DFT results

Formula & Case & Functional & Remark & Result \\
\hline
ion-pair process e⁻ + FeF$_2$(CO)$_3$ → [FeF$_2$(CO)$_2$]⁻ + [CO]⁺ + e⁻ (gas phase) & - & r2SCAN-D4//ωB97X-D3(BJ) & not checked against measurements; a ground state's spin is unsure & thermochemical onset at 0 K 11.53 eV \\
a-In-Zn-O (cation ratio In:Zn = 1:2) & O atom (neighbours Zn at 1.92 Å (which has 4 O), In at 2.20 Å (6 O), In at 2.28 Å (6 O), In at 2.31 Å (6 O); H at 2.24 Å; 2.24 Å from the defect) at interstitial H (charge 0; as H on metal; nearest metals Zn at 1.7 Å, Zn at 1.8 Å, In at 2.3 Å, In at 2.7 Å and Zn at 3.5 Å) & LAK on r2SCAN geometries & a learned potential made the glass; this form is never the stable one in HSE06 & l = 0 component of the spin population in the atom's PAW augmentation sphere 0.006 electrons; α minus β p-electron population in the atom's PAW sphere 0.124 electrons \\